Calculated properties

LDA predicts that Heusler TiPd2In has a formation energy of -0.63 eV per atom.